First-principles data

Compound; Space group; System; Theory; Remark; Formation energy [eV]
trigonal Cd2Hg3ZnSe6; P3m1, trigonal; neutral selenium antisite on the mercury site (Se_Hg) (site 3 of 3), 36-atom cell, from the pure elements; r²SCAN+D3(BJ); -; 1.7
tetragonal ZrFeGa5; P4/mmm, tetragonal; neutral iron monovacancy (V_Fe), 28-atom cell, from the pure elements; PBEsol; -; 0.9
tetragonal GeP; -; neutral phosphorus interstitial (P_i), 32-atom cell, P-rich; r2SCAN; doubtful; 2.8
Mn3AlB4; Pmmm; neutral Al-on-B antisite (3-fold site), 32-atom cell, from the pure elements; PET-OMat-S (machine-learned potential); -; 4.0
monoclinic Ag2SbTe2Se; Cm, monoclinic; neutral selenium monovacancy (V_Se), 36-atom cell, from the pure elements; HSE06; doubtful: it includes the strain energy of another functional's geometry; 0.3
monoclinic In5Ga3P4As4; Cm, monoclinic; neutral gallium monovacancy (V_Ga) (site 3 of 3), 32-atom cell, from the pure elements; r2SCAN; -; 3.9
triclinic GaAl6P3As4; P-1, triclinic; neutral phosphorus monovacancy (V_P) (site 2 of 2), 28-atom cell, from the pure elements; PBEsol; -; 1.1
Ba4Bi2O; P21/m; neutral Ba vacancy (site 3 of 3), 28-atom cell, from the pure elements; MACE-MPA-0 (machine-learned potential); -; 1.9